Computed values

## Zr3Pt2PdZn3 (P31m, trigonal), aluminum on the zinc site, 1 in every 9 substituted
r2SCAN results
a-axis length: 7.164 angstrom
lattice constant c: 3.514 angstrom
average of the 4 shortest interatomic distances from the doping site: 2.596 angstrom
relative variation of the volume per atom: 0.215 %

## ordered PdSnTe3.5Se0.5 (P1, triclinic)
HSE06 results
remark: doubtful: it includes the strain energy of another functional's geometry
formation energy from the elements: -0.19 eV/atom

## LaAuZn2Ge (I4mm), (100) surface, 4.2 Å film
HSE06 results
calculated band gap: 0.00 eV

## Pt3Ag2 (I4/mmm, tetragonal), (110) surface, 3.9 Å slab
r2SCAN results
calculated band gap: 0.00 eV